r2SCAN+rVV10 predicts that a top Sr atom (originally bonded to 7 F) carrying 2 OCH3 (the surface has 2 F fewer) on SrF2(111) surface (1.29 nm² cell) has a Bader partial charge on the strontium atom of 1.70 e, a combined Bader charge of the ligands of -1.66 e, a Sr atom outward displacement of 0.01 Å, a shortest bond length between the Sr atom and the surface of 2.49 Å and a residual coordination number of the Sr atom to the surface of 5.